First-principles data

Crystal  Case  Functional  Remark  IR band intensity per simulation cell (electric field along the surface normal) [km/mol]
β-Si3N4(0001) with 6.0 NH2 and 6.0 NH per nm²  band of the bend of NH bonded to two Si (the higher in wavenumber of 2 such; 3 modes per cell) at the reacting site before the step N-H* + HfI4 → N-HfI3* + HI, 1.5 nm² cell  rev-vdW-DF2  not checked against measurements  38
otherwise uncovered (001) face of silicon in its 2×1 reconstruction  band of the bend of GeH bonded to three Si (4 modes per cell) at the reacting site before the step H* + H* → H2(g) (at neighbouring atoms of two dimers in one row (Ge-H and Ge-H)), 2.4 nm² per periodic cell  r2SCAN+rVV10  not checked against measurements  0.0
OH-terminated α-cristobalite SiO2(101) with 4.9 single Si-OH groups per nm²  band of the symmetric C-H stretch of CH2 bonded to two C (mixed with the C-H stretch of CH bonded to two C and Ir; the higher in wavenumber of 2 such; 2 modes per cell) at the reacting site after the step O-H* + Ir(EtCp)(cod) → O-Ir(cod)* + EtCpH (cod = 1,5-cyclooctadiene), 1.6 nm² per periodic cell  rev-vdW-DF2  not checked against measurements; the product may have lower forms  36
a-InGaZnO4 surface at a coverage of 6.9 OH/nm²  band of the O-H stretch of hydrogen-bonded OH bonded to Ga and In (one mode per cell) at the reacting site after the step O-SiH3* + H2O → O-SiH2(OH)* + H2 (earlier: SiH3(NiPr2) binds at O-H and loses NiPr2 as HNiPr2), 1.2 nm² per periodic cell  r2SCAN+rVV10  not checked against measurements; one small patch, and a learned potential made the glass; the product may have lower forms  14
OH-covered monoclinic HfO2(-111) (2.3 terminal OH nm⁻², 2.3 bridging OH nm⁻²)  band of the bend of CH bonded to two C and Ru (mixed with the C-C stretch of CH bonded to two C and Ru; the highest in wavenumber of 6 such; 2 modes per cell) at the reacting site after the step O-H* + RuCp2 → O-Ru(C5H5)* + CpH, 1.3 nm² per periodic cell  r2SCAN+rVV10  not checked against measurements; the product may have lower forms  0.2
surface-hydroxylated α-Al2O3(0001) with bridge-bonded OH at an areal density of 15.3 nm⁻²  band of the bend of OH bonded to two Al and Ti (mixed with the bend of OH bonded to two Al; the highest in wavenumber of 4 such; one mode per cell) at the reacting site after the step O-SiMe3* + TiCl4 → O-TiCl3* + SiMe3Cl (earlier: SiMe3(NMe2) binds at O-H and loses NMe2 as HNMe2), 1.4 nm² per periodic cell  GGA-PBEsol  not checked against measurements; the product may have lower forms  2.7